{"compound": "ordered Cd0.75Zn0.25S", "space_group": "Pm, no. 6", "system": "keeping the Cd3ZnSe4 lattice", "method": "GLLB-SC", "hole mass (harmonic mean over directions) [m_e]": 0.471}